First-principles data

Br substituting for S (next to 3 Ba and 3 Y) in BaY2S3 [P-3m1] (16.7% Br) was studied in r2SCAN, where its DOS within ~0.4 eV of EF equals 0.434 states/eV per atom. Si substituting for C in Ta2CN [P-6m2] (1 in 8) was studied in HSEsol, where its DOS within ~0.4 eV of EF equals 0.432 states/eV per atom. Ag(Ni) (next to 9 Ni and 3 Si) in Ni5Si [P-62m] (1 out of 30) was studied in PBEsol, where its DOS within ~0.4 eV of EF equals 1.267 states/eV per atom. Within HSE06, SrPd4Bi2 [P42/mnm] is found to have a DOS within ~0.4 eV of EF of 0.404 states/eV per atom. V(N)^{0} (next to 2 Mo and 4 Ti) in Ti2Mo2N3 [I4/mmm] (calculated in a cell of 35 atoms) was studied in PBEsol, where its DOS within ~0.4 eV of EF equals 0.434 states/eV per atom. Within OFR2, Ba2PtCuSb2 [P-6m2] (remark: doubtful) is found to have a DOS within ~0.4 eV of EF of 0.374 states/eV per atom. Al substituting for Pt in PtAu2Cu4 [I4/mmm] (1 in 4) was studied in WC, where its DOS within ~0.4 eV of EF equals 0.325 states/eV per atom. Mn5NiS8 [I-4m2] was studied in optPBE-vdW, where its DOS within ~0.4 eV of EF equals 0.533 states/eV per atom, its spin polarization around the Fermi energy equals -42.60 % and its maximum atom-resolved spin moment equals 3.307 μ_B. Mn2Ge [P63/mmc] was studied in PBEsol, where its DOS within ~0.4 eV of EF equals 0.956 states/eV per atom, its spin polarization around the Fermi energy equals -12.04 % and its maximum atom-resolved spin moment equals 2.163 μ_B. Within r2SCAN, Mo substituting for V (next to 4 Co, 6 Ga and 4 V) in V3Co2Ga2 [R-3m] (1 in 12) (remark: doubtful) is found to have a DOS within ~0.4 eV of EF of 0.585 states/eV per atom, a spin polarization around the Fermi energy of 22.92 %, a total spin moment per cell of 9.797 μ_B and a maximum atom-resolved spin moment of 1.262 μ_B. Within HSE06, V(Hf)^{0} (site 1 of 3) in Hf3Ti2NbO10 [Cm] (calculated in a cell of 48 atoms) is found to have a DOS within ~0.4 eV of EF of 0.022 states/eV per atom, a spin polarization around the Fermi energy of 70.86 %, a total spin moment per cell of 5 μ_B and a maximum atom-resolved spin moment of 0.732 μ_B. Ge(Sn) in Cu3Sn [P63/mmc] (1 out of 6) was studied in LDA, where its DOS within ~0.4 eV of EF equals 0.272 states/eV per atom. Ru substituting for Pt (11-fold site) in Pt2Ge [P31m] (1 in 18) was studied in optB88-vdW, where its DOS within ~0.4 eV of EF equals 0.338 states/eV per atom. Au(Ta) (site 1 of 2) in 6R-TaS2 [R3m] (1 out of 8) was studied in rVV10, where its DOS within ~0.4 eV of EF equals 0.556 states/eV per atom. Hf(V) in Ta5VSn2 [P-4m2] (1 out of 4) was studied in r2SCAN+SOC, where its DOS within ~0.4 eV of EF equals 0.985 states/eV per atom. IrSb [P63/mmc] was studied in optB86b-vdW, where its DOS within ~0.4 eV of EF equals 0.493 states/eV per atom. Within HSE06, a neutral Au vacancy (5-fold site) in La2AgAu3Sn4 [P-4m2] (30-atom cell) is found to have a DOS within ~0.4 eV of EF of 0.343 states/eV per atom. Zn(Mg) in Mg2WRh3 [P4/mmm] (1 out of 8) was studied in PBEsol, where its DOS within ~0.4 eV of EF equals 0.613 states/eV per atom. Within PBEsol, Nb2Au [Fmmm] is found to have a DOS within ~0.4 eV of EF of 0.646 states/eV per atom, a modulus of rigidity (Hill average) of 59.81 GPa, a Young's modulus (Voigt–Reuss–Hill average) of 162.6 GPa, a polycrystalline Poisson's ratio ν (Hill average) of 0.359, a longitudinal wave velocity of the polycrystalline aggregate of 4.697 km s⁻¹ and a S-wave velocity of the polycrystalline material of 2.200 km s⁻¹. Within HSE06, Mg4Rh7As6 [Im-3m] is found to have a DOS within ~0.4 eV of EF of 0.265 states/eV per atom. Se substituting for C in Mo2GaC MAX phase [P63/mmc] (1 in 8) was studied in r2SCAN, where its DOS within ~0.4 eV of EF equals 0.514 states/eV per atom. Within r2SCAN, La2Ir4InGa3 [P-4m2] is found to have a DOS within ~0.4 eV of EF of 0.450 states/eV per atom. Within PBEsol, Al(Zn)^{0} in ZnVAlO4 [Imma] (calculated in a cell of 28 atoms) is found to have a DOS within ~0.4 eV of EF of 0.273 states/eV per atom, a spin polarization around the Fermi energy of 96.01 %, a total spin moment per cell of 9 μ_B and a maximum atom-resolved spin moment of 1.756 μ_B. Au6AgIn3 [P21/m] was studied in PBEsol, where its DOS within ~0.4 eV of EF equals 0.316 states/eV per atom. Within PBEsol, Sn substituting for Al in Hf2Ni4ZnAl [P-3m1] (1 in 4) is found to have a DOS within ~0.4 eV of EF of 0.600 states/eV per atom. CaNi4Ga8 [C2/m] was studied in r2SCAN+rVV10, where its DOS within ~0.4 eV of EF equals 0.335 states/eV per atom. Within PBEsol, Sc4WRu5 [P4/mmm] is found to have a DOS within ~0.4 eV of EF of 0.666 states/eV per atom. Within WC, Cd(Au) in La2Ni4AuSb3 [P-4m2] (1 out of 4) is found to have a DOS within ~0.4 eV of EF of 0.591 states/eV per atom. Within HSE06, Pd2Co3NiSn8 [P1] is found to have a DOS within ~0.4 eV of EF of 0.365 states/eV per atom and a ΔE_mix vs. C2/m PdNi2Sn4 and C2/m PdCo2Sn4 of -3.017 meV per atom. Within HSE12s, Ba3Sr2Pd [Immm] is found to have a DOS within ~0.4 eV of EF of 0.924 states/eV per atom. A neutral Pd vacancy in YRh2PdGa4 [R-3m] (32-atom cell) was studied in HSE06, where its DOS within ~0.4 eV of EF equals 0.377 states/eV per atom. In(Al) (site 1 of 2) in Ga3AlN3As [Cm] (1 out of 4) was studied in HSE06, where its DOS within ~0.4 eV of EF equals 0.023 states/eV per atom.